Calculated properties

Compound & Space group & Case & Method & Remark & Result & lab value \\
\hline
half-Heusler AsIrTi & - & - & DFT-HSE06 & - & calculated E$_{g}$ 1.66 eV & - \\
CuCdGeO4 & P4122 & - & DFT-HSE06 & - & calculated minimum vertical gap between the valence and conduction bands 2.73 eV; mass density 6.46 g/cm3; E$_{hull}$ (compound itself excluded from the hull) 50 meV/atom & - \\
ErZn$_{2}$ & Imma & - & DFT-r2SCAN & 4f levels left out & calculated E$_{g}$ 0.00 eV & - \\
GeVO4 & I41md & - & r²SCAN+U & - & magnetic moment per atom 0.00 Bohr magnetons per atom & - \\
(015)-oriented B$_{4}$TiW$_{2}$ surface & Immm & - & DFT-r2SCAN & - & work function φ 4.62 eV & - \\
BaCaCs$_{4}$H$_{8}$ & P4/nmm & - & DFT-r2SCAN & - & cell volume per atom 25.0 Å3/atom & - \\
YBi2ScO8 & P2/c & - & r²SCAN+rVV10 & - & B$_{0}$ 97 GPa & - \\
B$_{3}$HfSbY & P$\bar{6}$m2 & - & DFT-r2SCAN & - & magnetic moment per atom 0.00 Bohr magnetons per atom & - \\
Cu$_{2}$S$_{3}$Si & Imm2 & spin-restricted & DFT-r2SCAN & - & mass density 4.00 g/cm3; atomization energy per atom 4.08 eV per atom & Cu2S3Si (tetragonal): density 3.63 g/cm³ (300 K, low-temperature allotrope) \\
K2PdS & Cmcm & - & DFT-HSE06 & - & E$_{form}$ -0.87 eV per atom & - \\
Al$_{8}$CN$_{6}$O & Pmn2$_{1}$ & - & DFT-r2SCAN & - & cell volume per atom 10.6 Å3/atom & - \\
RbGaS2 & C2/c & - & DFT-r2SCAN & - & shear modulus 17 GPa; Young's modulus 44 GPa & - \\
LuNpO$_{4}$ & R$\bar{3}$m & - & DFT-r2SCAN & - & E$_{form}$ -3.60 eV per atom & - \\
vanadium(II) phosphate (V$_{3}$(PO$_{4}$)$_{2}$) & R$\bar{3}$m & - & DFT-HSE06 & - & E$_{form}$ -2.49 eV per atom & - \\
(211)-oriented AlCuLi surface & Imma & - & DFT-r2SCAN & - & γ$_{surf}$ 1.15 J/m2 & - \\
As$_{4}$Be$_{2}$GeSi & P2$_{1}$ & - & r²SCAN+rVV10 & - & mass density 4.53 g/cm3; E$_{hull}$ (compound itself excluded from the hull) 14 meV/atom; atomization energy per atom 3.87 eV per atom & - \\
(010)-oriented In$_{4}$Nb$_{5}$NiO$_{20}$ surface & P2/c & - & DFT-r2SCAN & - & energy of adsorption E$_{ad}$ of H bound to an anion -2.91 eV & - \\
C$_{2}$MgSc$_{3}$ & P6$_{3}$/mmc & - & DFT-r2SCAN & - & shear modulus 26 GPa; Young's modulus 70 GPa & - \\
Ge$_{3}$O$_{8}$Si & P3$_{2}$21 & - & DFT-r2SCAN & - & mass density 3.88 g/cm3; E$_{hull}$ (compound itself excluded from the hull) 51 meV/atom; atomization energy per atom 5.32 eV per atom & - \\
H$_{2}$O$_{5}$Zr$_{2}$ & P2$_{1}$/c & - & r²SCAN+rVV10 & - & self-trapping energy of the hole polaron 1.14 eV; energy of the self-trapped hole level above the valence band maximum 2.76 eV; depth of the self-trapped hole level on O 2.76 eV & - \\
Ag2HgSnSe3S & Cm & - & DFT-HSE06 & - & calculated E$_{g}$ 0.60 eV & - \\
O$_{6}$Ra$_{4}$Ti & Amm2 & - & DFT-r2SCAN & - & shear modulus 36 GPa; Young's modulus 92 GPa & - \\
FeGeSc & Pnma & - & DFT-r2SCAN & - & E$_{form}$ -0.58 eV per atom & - \\
monoclinic GaAlO3 & C2/m & V on Al's site & r²SCAN, against HSE06's band edges & - & position of the defect's donor level below E$_{CBM}$ 2.54 eV; deepest defect transition level, from the nearer of the VBM and CBM 2.54 eV; energy of the defect's acceptor level (E$_{VBM}$ = 0) 4.75 eV & - \\